Simulation summary

amorphous InGaZnO4, O atom (of a hydroxyl; neighbours Zn at 1.99 Å (which has 5 O), Ga at 2.01 Å (5 O), Zn at 2.25 Å (4 O); H at 0.989 Å; 0.99 Å from the defect) at interstitial H (charge +1; as a hydroxyl; nearest metals Ga at 2.5 Å, Zn at 2.5 Å, Zn at 2.7 Å, Ga at 2.7 Å and Ga at 2.8 Å), 1 eV broadening, energy scale calibrated to ZnO's measured peak by r2SCAN with half a core hole (remark: such values missed their lab check; a learned potential made the glass; includes a lasting rearrangement of the glass) -> onset of the O K-edge absorption (where the cross-section reaches 0.25 Mb) 533.72 eV, centroid of the O K-edge absorption (over 528 to 548 eV) 540.46 eV, peak energy of the O K-edge absorption (1st of 2 peaks) 536.4 eV, peak energy of the O K-edge absorption (2nd of 2 peaks) 541.2 eV